DFT results

We ran PET-OMat-S (machine-learned potential) on SrCaBr2 (space group R-3m) (-3% uniaxial strain along [1-100]) and found that its strain-induced change in total energy is 2.115 meV per atom and its longitudinal stress in uniaxial tension (+) or compression (−) is -0.522 GPa.
When CaF₆Ni (space group R3̄) (uniaxial strain ε = +1.5% along [11̄00]) is calculated with DFT-PBEsol, the strain-induced change in total energy is 0.195 meV per atom and the longitudinal stress in uniaxial tension (+) or compression (−) is 0.321 GPa.
When As₄MgPb₂Zn (space group I4̄) (uniaxial strain ε = +1.2% along [100]) is calculated with DFT-PBEsol, the strain-induced change in total energy is 0.406 meV per atom and the longitudinal stress in uniaxial tension (+) or compression (−) is 0.398 GPa.
When HgZn4Te5 (space group I-4m2) (+1.2% shear strain between [100] and [001]) is calculated with DFT (LDA), the strain-induced change in total energy is 0.391 meV per atom and the shearing stress is 0.371 GPa.